The reaction O-SiH2(NHtBu)* + N2O → O-SiH(NHtBu)(OH)* + N2 (oxidant's insertion; following O-H* + SiH2(NHtBu)2 → O-SiH2(NHtBu)* + tBuNH2; the grafted Si is bonded to one O of the surface) on low-cristobalite SiO2(101) carrying 4.9 single (Q³) SiOH groups per 100 Å² (periodic cell with a 1.63 nm² cross section) was studied in r²SCAN+rVV10 (remark: charges from the smooth valence density), where its net charge on the reacting Si atom from Bader analysis of the transition state equals 2.90 e, its net charge on the reacting H atom from Bader analysis of the transition state equals -0.39 e, its net charge on the reacting N atom from Bader analysis of the transition state equals 0.05 e and its net charge on the reacting O atom from Bader analysis of the transition state equals -0.51 e.